Simulation summary

formula  symmetry  theory  effective mass of electrons [m_0]
monoclinic Ga5P2As2Sb  Cm  DFT-PBEsol  0.05